Q: What does HSE06 give for LiYTi<sub>2</sub>O<sub>6</sub> [No. 146] (-0.5% uniaxial strain along [11-20])?
A: The unit cell dimension a is 5.279 Å, the lattice parameter c is 13.52 Å, the density is 4.408 g/cm3, the mean nearest-neighbour (NN) spacing is 1.923 Å, the shortest Y–neighbor distance in the first coordination shell is 2.213 Å and the longest Y–neighbour distance in the first coordination sphere is 2.364 Å.

Task: estimate the HSE06+D3(BJ) result for C2H3AuClN [P21/m] (at 1 GPa).
Answer: cell volume per atom 13.1 A^3/atom

Q: What does PBEsol give for Ca<sub>3</sub>SnSe<sub>4</sub> [No. 123]?
A: The elastic stiffness coefficient c<sub>33</sub> is 121.7 GPa, the elastic stiffness coefficient c<sub>44</sub> is 20.72 GPa, the Poisson's ratio (Hill) is 0.250, the polycrystalline P-wave velocity is 4.622 km/s, the speed of sound (shear waves, polycrystal) is 2.668 km/s and the Debye temperature (elastic) is 298.6 K.

Task: estimate the PBEsol result for Mg2TaO3 [C2/m] (remark: doubtful: it relaxed to a cell whose proportions differ from the given one's by over 8%).
Answer: enthalpy of formation -2.11 eV/atom